crystal & case & method & remark & result \\
\hline
ferroelectric orthorhombic HfO$_2$ & substitutional tantalum impurity at the hafnium site, charge 0, spin 1/2, about C1 symmetry, nucleus: Hf with 7 O at 2.04 to 2.23 Å, 3.5 Å from the atom with the most spin & HSE06 & the electron may be partly the host's own & net spin on the atom (in its Voronoi cell) 0.003 electrons; net d spin on the atom (in its PAW sphere) 0.002 electrons \\
4H-SiC & interstitial gold atom, 4H polytype, charge 0, spin 1/2, about C1 symmetry, nucleus: C with 4 Si at 1.88 to 1.91 Å, 2.78 Å from the atom with the most spin & r2SCAN on HSE06 geometries & this charge is never the stable one & net spin on the atom (in its Voronoi cell) 0.036 electrons \\